Computed values

Within r²SCAN+rVV10, P21212 Pd7Se4(010) on Pnma TiSi(110) is found to have a work of separation of 2.61 J/m², a shortest distance across of 2.27 Å and a contact potential of 1.03 eV.